First-principles data

| compound | symmetry | functional | length of lattice vector a [Å] | b [Å] | length of lattice vector c [Å] | mass density [g cm⁻³] | ⟨dNN⟩ [Å] | shortest Zr–X distance (X in the first shell) [Å] |
|---|---|---|---|---|---|---|---|---|
| ordered Co2Hf0.5Zr0.5Si2 | Cmmm, #65 | DFT-PBE | 5.290 | 9.663 | 5.290 | 7.587 | 2.376 | 2.892 |